Calculated properties

| crystal | symmetry | system | method | ΔHf [eV/atom] | observed |
|---|---|---|---|---|---|
| AgPb₂SeI₃ | #156 | - | PBE0 | -0.6 | - |
| CuSe (cupric selenide) | #205 | - | r2SCAN+rVV10 | -0.1 | CuSe (P63/mmc): formation enthalpy = -39.5 kJ/mol (298 K) |
| HfTaRe₂ | #225 | - | r²SCAN | -0.4 | - |
| SrPd9Bi2P3 | P63/mmc | - | r²SCAN | -0.5 | - |
| NbRu₃H | #221 | - | r²SCAN | -0.2 | - |
| Mn₂SnSeS₃ | #38 | - | r2SCAN+rVV10 | -0.8 | - |
| Li₂In₃ | #65 | - | r²SCAN | -0.3 | - |
| CaAuH | #194 | - | r²SCAN | -0.5 | - |
| YBeBO₄ | #82 | - | r²SCAN | -3.1 | - |
| RbAgO | #139 | - | r²SCAN | -0.9 | - |
| CuAuTe | #63 | - | r2SCAN+rVV10 | 0.0 | - |
| Li₂NiCoO₄ | #10 | - | r2SCAN+U | -1.6 | - |
| Ca2PdPt2 | Immm | - | r²SCAN | -0.9 | - |
| TiS (titanium monosulphide) | #187 | - | r2SCAN+rVV10 | -1.7 | TiS (P63/mmc): formation enthalpy = -65 kcal/mol, or -1.41 eV/atom (298 K) |
| VCrH2 | P2/m | - | r²SCAN | -0.1 | - |
| ReAuP₄ | #12 | no spin | r²SCAN | -0.2 | - |
| CsTlF₃ | #225 | - | r2SCAN+rVV10 | -2.5 | - |
| KMg₄As₃ | #166 | - | r2SCAN+rVV10 | -0.8 | - |
| Heusler Co2FeIn | Fm-3m | - | r²SCAN | 0.0 | - |
| La3CuSnSe7 | P63 | - | r²SCAN | -1.6 | - |
| Dy₂Ga₂As | #194 | - | r²SCAN | -1.2 | - |
| Hg₃Ga₂S₂Br₄ | #12 | - | r2SCAN+rVV10 | -0.7 | - |
| Ir₆GeP₂ | #71 | - | r²SCAN | -0.3 | - |
| WO₃ (tungstia) | #14 | - | r²SCAN | -2.3 | WO3 (monoclinic, P21/c): formation enthalpy = -842.7 kJ/mol, or -2.184 eV/atom (298 K) |
| La3GaN | R-3c | - | r²SCAN | -1.0 | - |
| In₃AsSe₂S | #31 | - | HSE06+D3 | -0.5 | - |
| BaSr₄Au₂O₈ | #139 | - | r²SCAN | -2.2 | - |
| TiCoAs | #62 | - | r²SCAN | -0.8 | - |
| InAlS3 | Cc | - | HSE06+D3 | -0.9 | - |
| Bi₂Sb₂Te₃ | #166 | - | r²SCAN | -0.2 | - |
| SrMgSn₂O₆ | #146 | - | HSE06 | -2.2 | - |
| CaBi₂Br₂ | #164 | - | r²SCAN | -1.4 | - |